DFT results

We ran MACE-MPA-0+D3(BJ) (machine-learned potential) on Zn2Sc3GaO8 in R-3m and found that its formation enthalpy is -2.81 eV atom⁻¹.
When Na8TiSiO8 in P1 is calculated with LAK (remark: doubtful: it includes the strain energy of another functional's geometry), the formation enthalpy is -2.37 eV atom⁻¹.
When HfVS4 in P2/c is calculated with PBE (remark: doubtful: it includes the strain energy of another functional's geometry), the formation enthalpy is -1.20 eV atom⁻¹.
When ordered W1.5Mo0.5CrN3 in R3 is calculated with PBE (remark: doubtful: it includes the strain energy of another functional's geometry), the formation enthalpy is -0.50 eV atom⁻¹.